Crystal & Symmetry & System & Functional & Remark & Result \\
\hline
Ba$_{6}$Bi$_{3}$O$_{2}$ & I4/mmm & neutral vacant O site, pure-element reservoirs, 33-atom supercell & MACE-MPA-0 (machine-learned potential) & - & formation enthalpy 4.27 eV \\
GdAl$_{3}$C$_{3}$ & P6$_{3}$/mmc & neutral vacant Al site (3-fold site), supercell of 42 atoms & DFT (PBEsol) & - & average outward movement of the atoms coordinating the defect site 0.089 angstrom; displacement d$_{max}$ of the most displaced host atom 0.100 angstrom \\
HfAuN & R-3m & (10-11) slab, 12.1 Å thick layer & HISS & doubtful: the cells may differ in a second way, such as a distortion that only some of them made, so their differences needn't come from the stated change & computed energy band gap 0.61 eV \\
rock-salt GaP & - & (001) slab, 7.6 Å thick layer & rSCAN & - & DOS near E$_{F}$ (about ±0.2 eV) 0.512 states/eV per atom \\
Sc4Sb2PS & P2/m & - & r2SCAN meta-GGA & - & DOS near E$_{F}$ (about ±0.4 eV) 0.338 states/eV per atom \\
Ni$_{2}$PtF$_{8}$ & C2/m & (001) slab, 8.3 Å thick layer & HSE06 hybrid DFT & not the ground state & net magnetization 0.36 μ_B/atom \\
Cs$_{2}$Ag$_{2}$ZrS$_{3}$Se & P1 & neutral vacant Ag site (site 1 of 2), supercell of 36 atoms & r2SCAN meta-GGA & - & average outward movement of the atoms coordinating the defect site 0.112 angstrom; displacement d$_{max}$ of the most displaced host atom 0.164 angstrom \\
ScFeZn4 & F-43m & neutral Zn-on-Fe antisite, 24-atom cell, from the pure elements & DFT-LDA & doubtful: it includes the strain energy of another functional's geometry & formation enthalpy -0.37 eV \\
HfPdAgAl & F-43m & (110) slab, 13.6 Å thick layer & rev-vdW-DF2 & - & E$_{surf}$ 1.61 J/m² \\
Nb$_{3}$Au$_{2}$ & I4/mmm & vanadium on the Nb site (next to 2 Au and 12 Nb), 1/15 substitution & HSE06 hybrid DFT & - & ΔE$_{sub}$ 0.25 eV \\
HfZr2MoC4 & C2/m & (010) surface, 8.1 Å film & PET-OMat-S (machine-learned potential) & - & E$_{surf}$ 2.71 J/m² \\
TiTaMo$_{2}$Co$_{12}$ & P-6m2 & neutral Ti-on-Mo antisite defect, supercell of 48 atoms & HSE06 hybrid DFT & - & DOS near E$_{F}$ (about ±0.4 eV) 0.443 states/eV per atom \\
Au$_{3}$Ag$_{7}$ & C2/m & (110) slab, 7.8 Å thick layer & r2SCAN meta-GGA & - & E$_{surf}$ 1.09 J/m² \\
YAuO$_{2}$ & R-3m & (10-10) slab, 10.2 Å thick layer & SG4 & doubtful: it includes the strain energy of another functional's geometry & E$_{surf}$ 1.71 J/m² \\
VNi2Ge & - & (010) film, about 8 Å thick (on the ordered crystal's own axes), with Pd for the outermost Ni & DFT (PBEsol) & - & DOS near E$_{F}$ (about ±0.2 eV) 0.764 states/eV per atom \\
Y$_{2}$Co$_{2}$Zn & P4/mbm & Ga on the Zn site, 1/6 substitution & r2SCAN meta-GGA & - & DOS near E$_{F}$ (about ±0.4 eV) 0.801 states/eV per atom; DOS spin polarization near E$_{F}$ -32.68 %; M$_{tot}$ per cell 12.45 μB; highest spin moment of any atom 1.509 μB \\